Computed values

bare monoclinic HfO2(001), surface Hf atom (bonded to 5 O, and to 2 Cl of the adsorbate; 0.8 Å below the adsorbate-free surface's top heavy atom) beside intact adsorbed TaCl5, coverage 0.95 per nm² by r2SCAN ΔSCF on r2SCAN+rVV10 geometries (remark: its lab check passed, but had no case like this; the surface is metastable, as it has a lower form; at best metastable, as a reacted form is lower; less sure for a transition metal in a compound) -> core-level Hf 4f7/2 binding-energy shift (relative to the substrate's own line) 0.21 eV, initial-state part of the Hf 4f7/2 shift (relative to the substrate's own line) 0.16 eV, final-state (screening) part of the Hf 4f7/2 shift (relative to the substrate's own line) 0.05 eV